Calculated properties

[LDA] Ca2Ir3RhP4 (space group C222, No. 21), As on the P site (site 1 of 3), substituted fraction x = 1/12 (remark: doubtful: it includes the strain energy of another functional's geometry): ΔE_sub = 1.2 eV
[LDA] MgCd3Te4 (space group Amm2), Cu substituting for Cd (site 1 of 2), 1 in 12 (remark: doubtful: it includes the strain energy of another functional's geometry): ΔE_sub = 1.3 eV
[MACE-MPA-0 (machine-learned potential)] MoVSe2Te2 (space group P3m1, No. 156), Sb on the Mo site, substituted fraction x = 1/4 (remark: doubtful: it includes the strain energy of another functional's geometry): ΔE_sub = 3.0 eV
[PBEsol] Ta2Ru3Co3 (space group P-4m2, No. 115), Pt on the Co site (next to 4 Co, 4 Ru and 4 Ta), substituted fraction x = 1/12: ΔE_sub = -0.9 eV
[MACE-MPA-0+D3(BJ) (machine-learned potential)] Mg2Cd2ZnS5 (space group Cm, No. 8), Cu on the Zn site, substituted fraction x = 1/5: ΔE_sub = 1.5 eV
[r2SCAN+rVV10] PtCoO2 (space group R-3m), Mn substituting for Co, 1 in 7 (remark: doubtful: it includes the strain energy of another functional's geometry): ΔE_sub = -0.9 eV
[MACE-MPA-0 (machine-learned potential)] Ag12Ga3Sn (space group P4/mmm, No. 123), Li on the Ga site (site 2 of 2), substituted fraction x = 1/6: ΔE_sub = -0.6 eV
[HSE06] Cu7GaSi2 (space group I4/mmm, No. 139), Al on the Ga site, substituted fraction x = 1/5: ΔE_sub = -0.2 eV
[vdW-DF-cx] Sc2InAl3N6 (space group P-3m1, No. 164), Si on the Al site (site 2 of 2), substituted fraction x = 1/12 (remark: doubtful: it includes the strain energy of another functional's geometry): ΔE_sub = 1.9 eV
[HSE06] MgYAu2 (space group P63/mmc, No. 194), Mn on the Mg site, substituted fraction x = 1/8: ΔE_sub = 0.5 eV
[PBEsol] Heusler NbCo2Al, Na on the Nb site, substituted fraction x = 1/8: ΔE_sub = 2.4 eV
[HSE06] Ag2GaAl4 (space group R-3m, No. 166), Zn on the Ag site, substituted fraction x = 1/8: ΔE_sub = 0.3 eV
[mBEEF] RbSO2H (space group C2/m, No. 12), Se on the O site (site 2 of 3), substituted fraction x = 1/16 (remark: doubtful: it includes the strain energy of another functional's geometry): ΔE_sub = 3.8 eV
[optPBE-vdW] Ni3InN (space group Pm-3m, No. 221), Zn on the In site, substituted fraction x = 1/8: ΔE_sub = -0.3 eV
[PBEsol] Ca2TiNi3As4 (space group C222), P substituting for As (site 2 of 3), 1 in 12: ΔE_sub = -0.5 eV
[r2SCAN] CrSbSe3 (space group Pnma, No. 62), Zn on the Cr site, substituted fraction x = 1/8: ΔE_sub = 1.5 eV
[r2SCAN] high-pressure clinoenstatite (MgSiO3) (space group C2/c), C substituting for Si, 1 in 8: ΔE_sub = 6.4 eV
[optB88-vdW] Pb3SnSe2Te2 (space group P1, No. 1), Bi on the Te site (next to 4 Pb and 2 Sn), substituted fraction x = 1/8 (remark: doubtful: it includes the strain energy of another functional's geometry): ΔE_sub = 1.6 eV
[r2SCAN] Co5Al6 (space group C2/m, No. 12), Sn on the Al site (12-fold site), substituted fraction x = 1/18: ΔE_sub = 1.2 eV
[PET-OMAD-S (machine-learned potential)] Zr2NiZn3 (space group P63/mmc, No. 194), Ta on the Zr site, substituted fraction x = 1/12: ΔE_sub = 0.8 eV
[PBEsol] Pd3In (space group Pm-3m, No. 221), Be on the Pd site, substituted fraction x = 1/24: ΔE_sub = -0.3 eV
[LDA] Cd3HgZn4Te8 (space group R3m, No. 160), Ga on the Zn site (site 2 of 4), substituted fraction x = 1/12 (remark: doubtful: it includes the strain energy of another functional's geometry): ΔE_sub = 0.9 eV
[r2SCAN] Al4Zr2C5 (space group R-3m, No. 166), B on the C site (next to 5 Al), substituted fraction x = 1/15: ΔE_sub = 2.5 eV
[BEEF-vdW] TaZn3 (space group P4/mmm, No. 123), Ga on the Zn site (next to 4 Ta and 8 Zn), substituted fraction x = 1/24 (remark: doubtful: it includes the strain energy of another functional's geometry): ΔE_sub = 0.3 eV